{"compound": "ZnNiZrO5", "space_group": "P2/c, No. 13", "method": "r2SCAN+U", "density [g/cm³]": 5.67, "energy above competing phases [meV/atom]": 198}
{"compound": "Ba3V4Ag3", "space_group": "R3m", "method": "r2SCAN", "density [g/cm³]": 5.47, "energy above competing phases [meV/atom]": 484, "cohesive energy [eV/atom]": 3.02, "states at Fermi level [per eV per atom]": 0.73}
{"compound": "ZrSn2O4", "space_group": "P2_1/c, No. 14", "method": "r2SCAN+rVV10", "density [g/cm³]": 5.60, "energy above competing phases [meV/atom]": 79, "cohesive energy [eV/atom]": 5.86}
{"compound": "PuNi3-type ThFe3", "method": "r2SCAN", "density [g/cm³]": 10.13, "energy above competing phases [meV/atom]": 54, "cohesive energy [eV/atom]": 4.93, "states at Fermi level [per eV per atom]": 0.91}
{"compound": "Mg3NiSb", "space_group": "P2, No. 3", "method": "r2SCAN+rVV10", "density [g/cm³]": 3.87, "energy above competing phases [meV/atom]": 96, "cohesive energy [eV/atom]": 2.84, "states at Fermi level [per eV per atom]": 0.33}
{"compound": "Cu2PtRuO5", "space_group": "P2/m", "method": "r2SCAN", "density [g/cm³]": 8.25, "energy above competing phases [meV/atom]": 52, "cohesive energy [eV/atom]": 4.59, "states at Fermi level [per eV per atom]": 0.22}
{"compound": "Ga3Te2", "space_group": "P3m1, No. 156", "method": "r2SCAN+rVV10", "density [g/cm³]": 5.37, "energy above competing phases [meV/atom]": 77, "cohesive energy [eV/atom]": 3.08, "states at Fermi level [per eV per atom]": 0.17}
{"compound": "BiVSiO6", "space_group": "P2_1/c, No. 14", "method": "r2SCAN+rVV10", "density [g/cm³]": 4.85, "energy above competing phases [meV/atom]": 114, "cohesive energy [eV/atom]": 5.62}